Calculations on KTaO3/KNbO3 on a (001) SrZrO3 substrate with a dielectric-dependent hybrid + spin-orbit coupling (remark: this method failed a lab check: barrier for electrons) yield a conduction band discontinuity ΔEc (positive if higher in KNbO3) of -0.644 eV.